r²SCAN gives monoclinic Mn2BeMgTe4 (No. 8) (+3% axial strain in the [010] direction) a net moment of 0.0 μB/atom.
r²SCAN predicts that MoCo4Pt (F-43m) (+2% biaxial strain in the (001) plane) (remark: doubtful) has a net moment of 1.1 μB/atom.
HSE gives rhombohedral Fe17La2 (No. 166) a net moment of 2.4 μB/atom.
GGA-PBEsol predicts that orthorhombic Ni2Fe2Co3 (No. 44) (under 15 GPa) has a net moment of 1.1 μB/atom.
GGA-PBEsol gives tetragonal Al6MnLa (No. 123) (ferromagnetic) a net moment of 0.3 μB/atom.
DFT-LDA gives MnNiSi (P63/mmc) a net moment of 0.6 μB/atom. Measurements on MnNiSi (orthorhombic Co2P type, Pnma) find a saturation moment per atom of 0.837 μB (powder, Faraday method).
HSE gives triclinic FeCuBr2I2 (No. 1) ((010) plane strained biaxially by +2%, remaining dimensions unchanged) a net moment of 0.0 μB/atom.
DFT-LDA gives cubic C4H12Br4FeAs (No. 216) a net moment of 0.2 μB/atom.
HSE predicts that orthorhombic In2Fe5Si (No. 69) (constrained to the Fe5Al2Si lattice) has a net moment of 1.1 μB/atom.
GGA-PBEsol gives monoclinic MoPO5 (No. 15) (under 4 GPa) a net moment of 0.1 μB/atom.
SCAN predicts that rhombohedral SbNiF6 (No. 148) (under 3 GPa) has a net moment of 0.1 μB/atom.
GGA-PBE predicts that orthorhombic IrMn3Si (No. 19) has a net moment of 0.0 μB/atom.